PBEsol run on Nb4ZnC2As (P-6m2), -0.75% biaxial strain in the (0001) plane finished: DOS within ~0.2 eV of E_F = 0.361 states/eV per atom, strain energy = 1.844 meV/atom, mean in-plane stress σ_∥ (positive = tensile) = -2.360 GPa
mBEEF run on TiVSi (P4/nmm) finished: DOS within ~0.2 eV of E_F = 0.535 states/eV per atom
HISS run on Hg4PbTe5 (R-3m) (remark: doubtful) finished: DOS within ~0.2 eV of E_F = 0.322 states/eV per atom
PBEsol run on AuVS2 (R-3m), at 10 GPa finished: DOS within ~0.2 eV of E_F = 0.379 states/eV per atom, avg. Fermi velocity v_F = 4.040 10⁵ m/s
rSCAN run on AlB2-type TiB2 (P6/mmm), +3.6% uniaxial strain along [11-20], other dimensions held finished: DOS within ~0.2 eV of E_F = 0.133 states/eV per atom
r2SCAN run on Pd2Pt6Si (Immm), -1.5% uniaxial strain along [010] finished: DOS within ~0.2 eV of E_F = 0.975 states/eV per atom, strain energy = 2.482 meV/atom, axial stress under uniaxial loading (tensile positive) = -3.786 GPa
vdW-DF-cx run on MoW2S4Se2 (P-3m1) finished: DOS within ~0.2 eV of E_F = 0.403 states/eV per atom
LDA run on CsAg3F6 (Cmmm) finished: DOS within ~0.2 eV of E_F = 0.394 states/eV per atom
PBEsol run on Li2GaMnSe4 (P2/m) finished: DOS within ~0.2 eV of E_F = 0.253 states/eV per atom, spin polarization near the Fermi level = 39.51 %, highest spin magnetic moment among all atomic sites = 3.409 μ_B
MS-PBEl run on Ni2Se3 (R-3), on the lattice of V2Se3 finished: DOS within ~0.2 eV of E_F = 0.688 states/eV per atom
PBEsol run on Fe7Ni (Cmmm), +2.4% biaxial strain in the (001) plane finished: DOS within ~0.2 eV of E_F = 1.012 states/eV per atom, spin polarization near the Fermi level = 14.44 %, highest spin magnetic moment among all atomic sites = 2.438 μ_B, mean in-plane stress σ_∥ (positive = tensile) = 7.797 GPa
optPBE-vdW run on Mo5Pd (Cmmm), on the lattice of Nb5Pd finished: DOS within ~0.2 eV of E_F = 1.096 states/eV per atom
HSE06 run on MgIr2Pb2 (Pmmn) finished: DOS within ~0.2 eV of E_F = 0.344 states/eV per atom
AM05 run on Nb2As2P (Cm) finished: DOS within ~0.2 eV of E_F = 0.651 states/eV per atom
TM run on ReO3 (P6/mmm), on the lattice of WO3 finished: DOS within ~0.2 eV of E_F = 0.220 states/eV per atom, avg. Fermi velocity v_F = 6.818 10⁵ m/s
AM05 run on TiMnFePt (Pmmm), +2.4% uniaxial strain along [001], other dimensions held finished: DOS within ~0.2 eV of E_F = 0.697 states/eV per atom, avg. Fermi velocity v_F = 2.689 10⁵ m/s, spin polarization near the Fermi level = -35.53 %, highest spin magnetic moment among all atomic sites = 3.055 μ_B